Computed values

- cubic W (Im3̄m), randomly distributed substitutional I on W sites, 3.0 defects per 100 lattice sites, static lattice, directionally averaged: r2SCAN + Kubo-Greenwood on PBEsol geometries (remark: spin-orbit coupling, which is left out, would probably raise it) ρ0 32.4 μΩ·cm, residual electrical resistivity normalized by defect concentration 11 μΩ cm per % of sites
- amorphous Ti72Al18O10, melt-quenched, atoms at rest: LDA + Kubo-Greenwood on PBEsol geometries (remark: the same calculation in r2SCAN missed its lab check on glasses; a learned potential made the glass) zero-temperature resistivity 185 μΩ·cm
- orthorhombic YAl (Cmcm), randomly distributed substitutional Al on Y sites, Y-site fraction 12%, overall site fraction 6.2/100, no phonons, direction-averaged: PBEsol + Kubo-Greenwood (remark: even the perfect host changes shape in PBEsol, so it may not keep this structure; the lattice partly rebuilt itself on relaxing; a cell changed shape, which a film might not allow) ρ0 138 μΩ·cm, residual electrical resistivity normalized by defect concentration 22 μΩ cm per % of sites
- cubic Ir (Fm3̄m), randomly distributed substitutional In on Ir sites, 12.0 defects per 100 lattice sites, static lattice, directionally averaged: LDA + Kubo-Greenwood on PBEsol geometries ρ0 53.7 μΩ·cm, residual electrical resistivity normalized by defect concentration 4.5 μΩ cm per % of sites
- cubic Ni₃Al (Pm3̄m), atomic site-swapping disorder, Bragg–Williams S = 0.90 (1 perfect order, 0 complete disorder), ferromagnetic initial moments, no thermal vibrations, orientationally averaged, spin-up and spin-down channels conducting in parallel: LDA + Kubo-Greenwood on PBEsol geometries (remark: not checked against measurements; spin mixing could raise it; spin-orbit coupling, which is left out, would probably raise it; functionals differ widely on it; any ferromagnetism of this host is weak, and may not be real) ρ0 54.2 μΩ·cm
- Ta₇₂Si₁₈C₁₀ in the amorphous state, static configuration from a melt quench: r2SCAN + Kubo-Greenwood on PBEsol geometries (remark: this method missed its lab check on glasses; a learned potential made the glass) zero-temperature resistivity 181 μΩ·cm
- amorphous Mo45N30O25, melt-quenched, atoms at rest: r2SCAN + Kubo-Greenwood on PBEsol geometries (remark: this method missed its lab check on glasses; the true value may be far higher, owing to localization; a learned potential made the glass) zero-temperature resistivity 350 μΩ·cm
- Ru₃₆Ta₂₄C₄₀ in the amorphous state, static configuration from a melt quench: r2SCAN + Kubo-Greenwood on PBEsol geometries (remark: this method missed its lab check on glasses; some light atoms bonded to each other; a learned potential made the glass) zero-temperature resistivity 217 μΩ·cm
- orthorhombic TiSi₂ (Fddd), randomly distributed substitutional S on Si sites, Si-site fraction 4%, overall site fraction 2.9/100, no phonons, direction-averaged: r2SCAN + Kubo-Greenwood on PBEsol geometries (remark: the extrapolation to zero broadening is over 20% unsure) ρ0 15.7 μΩ·cm, residual electrical resistivity normalized by defect concentration 5.5 μΩ cm per % of sites
- NiAl (Pm-3m), randomly placed P atoms on Al sites, 11.8 per 100 lattice sites, or 24% of the Al sites, atoms at rest, averaged over directions: LDA + Kubo-Greenwood on PBEsol geometries (remark: many defects may have changed form on relaxing; not fully relaxed) ρ0 67.2 μΩ·cm, residual electrical resistivity normalized by defect concentration 5.7 μΩ cm per % of sites
- cubic Ta (Im3̄m), randomly distributed substitutional In on Ta sites, 3.0 defects per 100 lattice sites, static lattice, directionally averaged: PBEsol + Kubo-Greenwood ρ0 19.1 μΩ·cm, residual electrical resistivity normalized by defect concentration 6.4 μΩ cm per % of sites
- orthorhombic NiSi (Pnma), randomly distributed substitutional Ga on Si sites, Si-site fraction 24%, overall site fraction 12.0/100, no phonons, direction-averaged: r2SCAN + Kubo-Greenwood on PBEsol geometries (remark: the extrapolation to zero broadening is over 20% unsure; a cell changed shape, which a film might not allow) ρ0 12.6 μΩ·cm, residual electrical resistivity normalized by defect concentration 1.1 μΩ cm per % of sites
- Ta₆₀Si₁₅C₂₅ in the amorphous state, static configuration from a melt quench: r2SCAN + Kubo-Greenwood on PBEsol geometries (remark: this method missed its lab check on glasses; some light atoms bonded to each other; a learned potential made the glass) zero-temperature resistivity 187 μΩ·cm
- cubic Mo (Im3̄m), randomly distributed substitutional I on Mo sites, 6.0 defects per 100 lattice sites, static lattice, directionally averaged: r2SCAN + Kubo-Greenwood on PBEsol geometries ρ0 50.2 μΩ·cm, residual electrical resistivity normalized by defect concentration 8.4 μΩ cm per % of sites
- cubic Rh (Fm3̄m), randomly distributed substitutional Ag on Rh sites, 2.9 defects per 100 lattice sites, static lattice, directionally averaged: r2SCAN + Kubo-Greenwood on PBEsol geometries ρ0 6.7 μΩ·cm, residual electrical resistivity normalized by defect concentration 2.3 μΩ cm per % of sites
- amorphous Mo45Si30N25, melt-quenched, atoms at rest: r2SCAN + Kubo-Greenwood on PBEsol geometries (remark: this method missed its lab check on glasses; quenched so fast that a real film may be bonded otherwise; a learned potential made the glass) zero-temperature resistivity 244 μΩ·cm
- Mo₃₆Si₂₄C₄₀ in the amorphous state, static configuration from a melt quench: r2SCAN + Kubo-Greenwood on PBEsol geometries (remark: this method missed its lab check on glasses; glasses richer in Si come out far too low; some light atoms bonded to each other; a learned potential made the glass) zero-temperature resistivity 260 μΩ·cm
- Ru₄₅Si₃₀N₂₅ in the amorphous state, static configuration from a melt quench: PBEsol + Kubo-Greenwood (remark: the same calculation in r2SCAN missed its lab check on glasses; the true value may be far higher, owing to localization; its elements have begun to separate, so it may depend on the cell's size; quenched so fast that a real film may be bonded otherwise; not fully relaxed; a learned potential made the glass) zero-temperature resistivity 299 μΩ·cm
- Ta₃₆Ti₂₄N₄₀ in the amorphous state, static configuration from a melt quench: r2SCAN + Kubo-Greenwood on PBEsol geometries (remark: this method missed its lab check on glasses; one sample is partly crystalline; a learned potential made the glass) zero-temperature resistivity 237 μΩ·cm
- Ni₄₅Al₃₀O₂₅ in the amorphous state, melt-quench amorphous model, initially aligned spins, no thermal disorder, ρ = ρ↑ρ↓/(ρ↑ + ρ↓): LDA + Kubo-Greenwood on PBEsol geometries (remark: the same calculation in PBEsol missed its lab check on glasses; spin mixing could raise it; its elements have begun to separate, so it may depend on the cell's size; a learned potential made the glass) zero-temperature resistivity 227 μΩ·cm
- amorphous Ta60N15O25, melt-quenched, atoms at rest: r2SCAN + Kubo-Greenwood on PBEsol geometries (remark: this method missed its lab check on glasses; the true value may be far higher, owing to localization; a learned potential made the glass) zero-temperature resistivity 317 μΩ·cm
- Ir₆₅Ta₃₅ in the amorphous state, static configuration from a melt quench: r2SCAN + Kubo-Greenwood on PBEsol geometries (remark: this method missed its lab check on glasses; a learned potential made the glass) zero-temperature resistivity 197 μΩ·cm
- cubic CoSi₂ (Fm3̄m), randomly distributed substitutional F on Co sites, Co-site fraction 9%, overall site fraction 2.9/100, no phonons, direction-averaged: LDA + Kubo-Greenwood on PBEsol geometries (remark: many defects may have changed form on relaxing; not fully relaxed) ρ0 70.5 μΩ·cm, residual electrical resistivity normalized by defect concentration 24 μΩ cm per % of sites
- Al2La (Fd-3m), randomly placed Al vacancies, 5.9 per 100 lattice sites, or 9% of the Al sites, atoms at rest, averaged over directions: PBEsol + Kubo-Greenwood ρ0 96.4 μΩ·cm, residual electrical resistivity normalized by defect concentration 16 μΩ cm per % of sites
- Ru (P63/mmc), randomly placed Ta atoms on Ru sites, 3.1 per 100 lattice sites, atoms at rest, averaged over directions: LDA + Kubo-Greenwood on PBEsol geometries ρ0 8.3 μΩ·cm, residual electrical resistivity normalized by defect concentration 2.7 μΩ cm per % of sites
- amorphous Mo54N36O10, melt-quenched, atoms at rest: r2SCAN + Kubo-Greenwood on PBEsol geometries (remark: this method missed its lab check on glasses; not fully relaxed; a learned potential made the glass) zero-temperature resistivity 233 μΩ·cm
- Cu (Fm-3m), randomly placed Pd atoms on Cu sites, 5.8 per 100 lattice sites, atoms at rest, averaged over directions: LDA + Kubo-Greenwood on PBEsol geometries ρ0 4.4 μΩ·cm, residual electrical resistivity normalized by defect concentration 0.76 μΩ cm per % of sites
- cubic NiSi₂ (Fm3̄m), randomly distributed substitutional Al on Si sites, Si-site fraction 9%, overall site fraction 5.8/100, no phonons, direction-averaged: LDA + Kubo-Greenwood on PBEsol geometries (remark: the extrapolation to zero broadening is over 20% unsure) ρ0 8.4 μΩ·cm, residual electrical resistivity normalized by defect concentration 1.4 μΩ cm per % of sites
- cubic CoAl (Pm3̄m), random distribution of interstitial oxygen, 11.8 for every 100 sites of the host lattice, starting from ferromagnetic order, stationary atoms, mean over transport directions, conductivities of both spins summed: PBEsol + Kubo-Greenwood (remark: not checked against measurements; spin mixing could raise it; the interstitials may not be on their most stable site; another site could change it twofold or more; not fully relaxed) ρ0 220 μΩ·cm, residual electrical resistivity normalized by defect concentration 19 μΩ cm per % of sites
- Ti₂₄W₃₆N₄₀ in the amorphous state, static configuration from a melt quench: r2SCAN + Kubo-Greenwood on PBEsol geometries (remark: this method missed its lab check on glasses; its elements have begun to separate, so it may depend on the cell's size; a learned potential made the glass) zero-temperature resistivity 241 μΩ·cm